GGA-PBEsol predicts that Mn2GaAl (Pmmm) has a resistivity at 300 K of 16.0 μΩ cm.
r²SCAN predicts that Cu2HgSnSe2S2 (Fmm2) has a mean phonon frequency (Cu) of 111 cm-1, a mean phonon frequency (Hg) of 57 cm-1, a mean phonon frequency (Sn) of 137 cm-1, a mean phonon frequency (Se) of 152 cm-1 and a mean phonon frequency (S) of 247 cm-1.